DFT results

formula & space group & case & method & remark & result \\
\hline
Cl4 Gd1 Li1 & I4$_{1}$/a & - & r2SCAN meta-GGA & - & D$_{calc}$ 3.68 g/cc; E$_{compound}$ − E$_{competing}$ phases 1 meV per atom; cohesive energy per atom 4.22 eV atom⁻¹ \\
Cu1 Se2 Ti1 & R3m & - & optB86b-vdW & - & volume 19 Å³ per atom \\
As1 In1 Rb2 Te1 & Pbcm & - & r²SCAN+rVV10 & - & volume 39 Å³ per atom \\
B7 Hf1 Hg1 Sc3(0001) & P$\bar{3}$m1 & - & r2SCAN meta-GGA & - & E$_{vac}$ − E$_{F}$ 4.3 eV \\
Cl2 Cu3 Se1(011) & Imm2 & - & r2SCAN meta-GGA & - & surface formation energy 0.2 J/m^2 \\
Er3Ru2GaGe2 & Cmcm & (010) surface & r2SCAN meta-GGA & on (010), with the saddle 0.68 eV below the gas & dissociative adsorption barrier of gas-phase N$_{2}$ (r2SCAN) 0.00 eV \\
Al6 Ga1 Sb7 & R3 & interstitial H (H$_{i}$) & the study of a defect (r²SCAN+rVV10, against HSE06's band edges) & - & defect formation energy E$_{f}$ (E$_{F}$ at midgap, most favorable chemical potentials) 1.65 eV \\
ZnInGaSnAs2P2 & P1 & - & a fit to the RPA's screening (on r²SCAN's bands) & - & inverse screening length 1.20 Å⁻¹ \\